Calculated properties

Calculations on ZrCl4 adsorbed on amorphous SiO2 with 4.1 OH per nm² (coverage 0.69 per nm², intact) with RPA+rSE@PBEsol//r2SCAN+rVV10 (remark: not checked against measurements; distant slab atoms move, so it may depend on the cell's size; one small patch, and a learned potential made the glass; the surface is metastable, as it has a lower form) yield an adsorption energy E_ads (negative = exothermic) of -1.31 eV.